Computed values

Within HSE, Hf_{Y} (next to 6 S) in Y₆Se₂S₃ (space group No. 12) (site fraction 1/18) is found to have a density of states within about 0.4 eV of the Fermi energy of 0.508 states/eV per atom.
Within HSE, a neutral Ag vacancy in La2AgSi (space group P21/m) (32-atom cell) is found to have a density of states within about 0.4 eV of the Fermi energy of 0.767 states/eV per atom.
Nb_{Hf} in HfSi₂ (space group No. 15) (site fraction 1/10) was studied in HSE03, where its density of states within about 0.4 eV of the Fermi energy equals 0.258 states/eV per atom.
Nᵢ (q = 0) in Z phase (NbCrN) (24-atom simulation cell) was studied in HSE, where its density of states within about 0.4 eV of the Fermi energy equals 0.280 states/eV per atom.
Ga_{Si} in Zr₂TaSiC₄ (space group No. 156) (site fraction 1/4) was studied in r²SCAN, where its density of states within about 0.4 eV of the Fermi energy equals 0.286 states/eV per atom.
A two-dimensional structure of Ni₃GaTe₂ was studied in HSE12s, where its density of states within about 0.4 eV of the Fermi energy equals 0.398 states/eV per atom.
Within r²SCAN+SOC, Ga_{W} in WAs₂ (space group No. 12) (site fraction 1/12) is found to have a density of states within about 0.4 eV of the Fermi energy of 0.392 states/eV per atom.
Zn substituting for Pd (13-fold site) in Pd3Au2Al (space group Cmmm) (16.7% Zn) was studied in r²SCAN, where its density of states within about 0.4 eV of the Fermi energy equals 0.282 states/eV per atom.